DFT results

Q: What does r2SCAN+rVV10 give for an m-HfO2 (011) slab in vacuum (P21/c, 8 cation layers) (3 O adsorbed as peroxide per 37 Å² cell on each surface) (remark: not checked against measurements)?
A: The avg. bond length of surface O (CN = 3) is 2.08 Å, the mean Bader charge qB of μ_3-O at the surface is -1.29 e, the mean bond length of peroxide O bound to 1 cation (at the surface) is 2.04 Å, the mean Bader charge of peroxide O bound to 1 cation (at the surface) is -0.52 e, the mean bond distance of surface peroxide O with cation coordination number 2 is 2.16 Å and the mean q_Bader of peroxide O (2 cation neighbours, surface) is -0.62 e.